## SnSiP3 (space group Pnma), electrons
HSE06 + spin-orbit coupling results
S (600 K, doping 1e+18 cm⁻³): 0 uV/K
S (600 K, doping 1e+19 cm⁻³): 0 uV/K
S (600 K, doping 1e+20 cm⁻³): 0 uV/K
S (600 K, doping 1e+21 cm⁻³): 2 uV/K

## Hf2CN (space group R-3m)
r²SCAN results
volume per atom: 12.1 Å³/atom

## WMo3Te2Se6 (space group P-6m2), at 300 K
r2SCAN+rVV10 results
cutoff frequency for 50% of the phonon heat transport in 100 nm grains: 81 cm^-1
cutoff frequency for 90% of the phonon heat transport in 100 nm grains: 129 cm^-1

## Ca₂ScTaO₆ (space group #11)
r²SCAN results
root-mean-square displacement of Ca along one axis at 0 K: 0.049 Å
root-mean-square displacement of Sc along one axis at 0 K: 0.040 Å
root-mean-square displacement of Ta along one axis at 0 K: 0.027 Å
root-mean-square displacement of O along one axis at 0 K: 0.057 Å